antiperovskite La₃InN in Pm3̄m was studied in r2SCAN, where its electrical resistivity due to phonon scattering at 300 K in the direction of highest conductivity, calculated with r²SCAN equals 40.19 μΩ·cm, its r2SCAN electrical resistivity anisotropy ratio (max/min) equals 1, its Ziman resistivity ρ_e-ph at T = 77 K (r²SCAN) equals 6.86 μΩ·cm, its temperature coefficient of the phonon-limited resistivity at 300 K in r2SCAN equals 0.37 % per K, its Drude relaxation time at 300 K (r2SCAN) equals 12.8 fs and its plasma energy ħω_p (r2SCAN) equals 3.08 eV.

Within HSE06 with spin-orbit coupling, GaTe4(NH2) in P1 is found to have a valley splitting at the valence band maximum (HSE06) of 147 meV and a difference between the minimum direct gap and the fundamental gap (HSE06+SOC) of 0.27 eV.